First-principles data

transition state in the aqueous cleavage of the Si-H bond of SiH3-H by HF with H3O⁺, 3 further explicit waters, etchant at 1 mol/L, its parts already together, direct path with no adduct; at this point: Si-F forms, Si-H breaks and 3 H transfers / ωB97M-V/SMD//B3LYP-D4 / Si-H Wiberg bond order (bond to the leaving group): 0.55 / intrinsic atomic orbital charge on the central Si: 0.82 e / intrinsic atomic orbital charge on the leaving H: -0.28 e / Si-F Wiberg bond order (forming bond): 0.36